{"formula": "Hg6ZnSeTe6", "sg": "R3m", "xc": "PBE+D3(BJ)", "remark": "doubtful: it includes the strain energy of another functional's geometry", "formation energy [eV/atom]": -0.10}
{"formula": "wurtzite CdTe", "xc": "PBE", "energy relative to the rocksalt structure [meV/atom]": -175.6}